DFT results

* a Ge vacancy near the interface of HfO2 on Ge(001), 7.5 Å into the Ge from interface 1, the upper (001) face of Ge against HfO2, at a site bonded to 4 Ge: TASK (remark: one site in one model; not converged with the cell's size; the same calculation in HSE06 missed its lab check) effective correlation energy U (charge -2) 0.31 eV
* cubic Ag (space group Fm-3m), substitutional Ir atom: PBEsol on r2SCAN geometries (remark: not checked against measurements) solution energy (against bulk Ir) 1.26 eV
* cubic diamond (C), Mg-vacancy complex, charge -2, spin 1, about D3d symmetry, nucleus: C with 4 C at 1.50 to 1.55 Å, 1.5 Å from the atom with the most spin, mean of 12 alike: r2SCAN on HSE06 geometries (remark: in a test radical the isotropic part was over 25% off the all-electron value) isotropic ¹³C hyperfine coupling a -3.07 MHz, axial ¹³C hyperfine coupling b (A∥ = a + 2b) 0.73 MHz
* the aqueous oxidation of the Si-H bond of SiH3-H by H2O2 with F⁻, 3 further explicit waters, etchant at 1 mol/L, its parts already together, an alternative to the lowest path found, multistep oxidation: LC-ωPBE-D3(BJ)/SMD//B3LYP-D4 (remark: this method missed its lab check) Gibbs energy barrier at 25 °C (largest rise from the reactants or any minimum reached first) 155.5 kJ/mol
* pristine Ir(111), band of the bend of CH bonded to two C and Ir (the 5th highest in wavenumber of 5 such; 3 modes per cell) at the reacting site after the step RuCp2 → Ru(C5H5)* + C5H5*, 1.0 nm² supercell: DFT-PBEsol (remark: such values missed their lab check in r2SCAN+rVV10; the product may have lower forms) harmonic wavenumber (intensity-weighted mean) 801 cm-1
* beta-Si3N4 (space group P63/m), Hf on Si's site next to Si on N's site, in its lowest form at each charge: hybrid DFT (HSE06) (remark: the supercell may bias an open shell's anisotropy; not checked against measurements) lowest principal value of the elastic dipole (positive if it expands the crystal) (charge 0) 14.9 eV, middle principal value of the elastic dipole (positive if it expands the crystal) (charge 0) 18.0 eV, highest principal value of the elastic dipole (positive if it expands the crystal) (charge 0) 34.9 eV
* amorphous In-Ga mixed oxide with a molar In-to-Ga ratio of 1:2, O atom (bonded to 2 In and 2 Ga at 1.87 to 2.33 Å), defect-free, melt-quenched sample 4: DFT (r2SCAN) (remark: such values missed their lab check; a learned potential made the glass) quadrupole coupling C_Q of ¹⁷O -1.76 MHz, field-gradient asymmetry η 0.47
* amorphous Ga-Zn mixed oxide with a molar Ga-to-Zn ratio of 1:2, Zn atom (bonded to 4 O at 1.85 to 2.09 Å), defect-free, melt-quenched sample 5: DFT (r2SCAN) (remark: such values missed their lab check; a learned potential made the glass) quadrupole coupling C_Q of ⁶⁷Zn 27.5 MHz, field-gradient asymmetry η 0.76
* cubic W (space group Im-3m), random substitution of tungsten by silver, N_defects/N_sites = 12.0/100, static ions, directional average: r2SCAN + Kubo-Greenwood on PBEsol geometries (remark: spin-orbit coupling, which is left out, would probably raise it) residual resistivity 76.5 μΩ cm, residual resistivity per defect concentration 6.4 μΩ cm per % of sites
* a single Bi adatom at an A step (with a square microfacet) of Au(111): transition-state theory on r2SCAN+rVV10 (remark: this method missed its lab check on barriers; the prefactor is assumed, and may be tenfold off; only a scale, as the barrier is under 3 kT) rate per path of descending the step by exchange (25 °C) 1.2e+11 s⁻¹, rate per path of descending the step by exchange (100 °C) 2.1e+11 s⁻¹, rate per path of descending the step by exchange (250 °C) 3.8e+11 s⁻¹, rate per path of descending the step by exchange (400 °C) 5.3e+11 s⁻¹
* ZB AsGa, O substituting for As complexed with Sn substituting for Ga, charge +1, spin 1/2, about C3v symmetry, nucleus: Ga with 4 As at 2.45 to 2.46 Å, 8.11 Å from the atom with the most spin, mean of 3 alike: r2SCAN on HSE06 geometries (remark: this charge is never the stable one) net spin on the atom (in its Voronoi cell) 0.006 electrons
* (100)-oriented cubic AlSb surface (space group F-43m), step-cut slab, t = 18.5 Å, 2D cell 6.18 × 6.18 Å, Sb atom nearest the vacuum: DFT (r2SCAN) (remark: the clean faces are a reconstruction, which may need heat to form; may depend on the slab's thickness) Bader charge -1.44 e, shortest Sb-Al distance 2.513 Å
* Ti(CH3)Cl3···SiCl3 pre-reaction complex for gas-phase abstraction leading to Ti(CH3)Cl2 + SiCl4, S = 1/2: ωB97M-V//ωB97X-D3(BJ) (remark: not checked against measurements) enthalpy at 298 K relative to the separated reactants -17.0 kJ/mol
* SiO2(101) (α-cristobalite, single SiOH: 4.9 nm⁻²), O atom (in C2H6ClO3Si; bonded to O and C; accepting an H bond from O) of the adsorbed product of the step O-SiMe2Cl* + O3 → O-SiMeCl(OOOMe)* (earlier: SiMe2Cl2 binds at O-H and loses Cl as HCl), adsorbate coverage of 0.61 per nm²: PBEsol ΔSCF on r2SCAN+rVV10 geometries (remark: not checked against measurements; the product may have lower forms; less sure, as electrons probably drifted into a level that the hole pulls down) core-level O 1s binding-energy shift (relative to O bonded to O in gaseous O3) -1.73 eV
* cubic O3Y2, interstitial H atom, total spin moment of 0 μB in the +1 charge state and 1 μB in the 0 charge state: hybrid DFT (HSE06) (remark: one charge is never the lowest (negative U); from an extrapolated curve; such values missed their lab check) relaxation energy (charge 0, from the geometry of charge +1) 1.27 eV, Huang Rhys factor (charge 0, from the geometry of charge +1) 34
* reaction Ru(cymene)(chd)* + O* → Ru(cyclo[C(C(CH3)2)CHCHC(CH3)CHCH])(chd)* + OH* on Ru(0001) precovered with 7.5 O per nm², 1.59 nm² cell, chd: 1,3-cyclohexadiene, cymene: p-cymene: r2SCAN+rVV10//rev-vdW-DF2 (remark: the same calculation in rev-vdW-DF2 missed its lab check on clean surfaces' barriers; it binds differently on the clean surface; the clean surface's cell may differ in width) energy of the transition state less that on the clean surface, both relative to the gas 1.05 eV